Calculated properties

- intermetallic Hf4CuGa3 (Pmm2, #25): DFT (r2SCAN) electronic density of states N(EF) with SO coupling 0.69 per eV per atom
- Ta3Nb2In (C2/m): DFT (r2SCAN) electronic density of states N(EF) with SO coupling 0.87 per eV per atom
- strontium iridium platinum antimonide Sr2Ir3PtSb4 (P-4m2, #115): DFT (r2SCAN) electronic density of states N(EF) with SO coupling 0.47 per eV per atom
- intermetallic Ta2VRu (P4/mmm, #123): DFT (r2SCAN) electronic density of states N(EF) with SO coupling 0.43 per eV per atom, cohesive energy including spin-orbit coupling 6.80 eV atom⁻¹